{"formula": "MgHg2Te3", "sg": "Cc, No. 9", "xc": "r2SCAN+rVV10", "phonon cutoff frequency [1/cm]": 262, "frequency of the highest longitudinal optical (LO) mode at the Γ point [1/cm]": 262, "average phonon wavenumber [1/cm]": 109, "equivalent Debye temperature for the first phonon frequency moment [K]": 209, "widest phononic band gap [1/cm]": 102, "zero-point energy [meV atom⁻¹]": 20.3}
{"formula": "Cu3ScS3", "sg": "R-3, No. 148", "xc": "r2SCAN", "phonon cutoff frequency [1/cm]": 355, "frequency of the highest longitudinal optical (LO) mode at the Γ point [1/cm]": 340, "average phonon wavenumber [1/cm]": 184, "equivalent Debye temperature for the first phonon frequency moment [K]": 353, "widest phononic band gap [1/cm]": 31, "zero-point energy [meV atom⁻¹]": 34.3}
{"formula": "IrPSe", "sg": "Pca21", "xc": "r2SCAN", "phonon cutoff frequency [1/cm]": 461, "frequency of the highest longitudinal optical (LO) mode at the Γ point [1/cm]": 461, "average phonon wavenumber [1/cm]": 254, "equivalent Debye temperature for the first phonon frequency moment [K]": 487, "widest phononic band gap [1/cm]": 117, "zero-point energy [meV atom⁻¹]": 47.2}
{"formula": "Ba3In2O5Se", "sg": "P4/mmm, No. 123", "xc": "r2SCAN", "phonon cutoff frequency [1/cm]": 721, "frequency of the highest longitudinal optical (LO) mode at the Γ point [1/cm]": 721, "average phonon wavenumber [1/cm]": 220, "equivalent Debye temperature for the first phonon frequency moment [K]": 422, "widest phononic band gap [1/cm]": 42, "zero-point energy [meV atom⁻¹]": 40.9}
{"formula": "BaSr2Fe2O6", "sg": "I4/mmm, No. 139", "xc": "r2SCAN+U", "phonon cutoff frequency [1/cm]": 702, "frequency of the highest longitudinal optical (LO) mode at the Γ point [1/cm]": 697, "average phonon wavenumber [1/cm]": 278, "equivalent Debye temperature for the first phonon frequency moment [K]": 533, "widest phononic band gap [1/cm]": 50, "zero-point energy [meV atom⁻¹]": 51.7}
{"formula": "SrCo3(P2O7)2", "sg": "P21/c, No. 14", "xc": "r2SCAN+U", "phonon cutoff frequency [1/cm]": 1224, "frequency of the highest longitudinal optical (LO) mode at the Γ point [1/cm]": 1224, "average phonon wavenumber [1/cm]": 482, "equivalent Debye temperature for the first phonon frequency moment [K]": 925, "widest phononic band gap [1/cm]": 166, "zero-point energy [meV atom⁻¹]": 89.7}
{"formula": "SrInF5", "sg": "C2/c, No. 15", "xc": "r2SCAN", "phonon cutoff frequency [1/cm]": 599, "frequency of the highest longitudinal optical (LO) mode at the Γ point [1/cm]": 599, "average phonon wavenumber [1/cm]": 231, "equivalent Debye temperature for the first phonon frequency moment [K]": 442, "widest phononic band gap [1/cm]": 51, "zero-point energy [meV atom⁻¹]": 42.9}
{"formula": "Ba2AlGeP", "sg": "P21/m, No. 11", "xc": "r2SCAN+rVV10", "phonon cutoff frequency [1/cm]": 464, "frequency of the highest longitudinal optical (LO) mode at the Γ point [1/cm]": 463, "average phonon wavenumber [1/cm]": 153, "equivalent Debye temperature for the first phonon frequency moment [K]": 294, "widest phononic band gap [1/cm]": 124, "zero-point energy [meV atom⁻¹]": 28.5}